[GW (G0W0 from r2SCAN)] Mg₂Mn₃S₂Te₃ (space group R3m): calculated energy gap = 1.58 eV
[HSE12] LaAgZn₂ (space group Fm-3m): calculated energy gap = 0.00 eV
[LDA] C₅H₆N₂O₅ (space group P-1), at p = 2 GPa: calculated energy gap = 2.19 eV
[r2SCAN+D3(BJ)] ScOI (space group C2/m), -1% biaxial strain in the (100) plane: calculated energy gap = 2.28 eV
[vdW-DF2] Mg₂MnIBr₅ (space group Cm), ferromagnetic: calculated energy gap = 1.80 eV
[N12] CaScSn₆ (space group P4/mmm): calculated energy gap = 0.00 eV
[BEEF-vdW] Pt₂NiAgCo₈ (space group P2/m), ε_[010] = -1%, uniaxial: calculated energy gap = 0.00 eV
[DD-RSH-CAM] Cs₃PSeS₂ (space group Cm), Cm-ordered, unlike-pair fraction 67%: calculated energy gap = 3.97 eV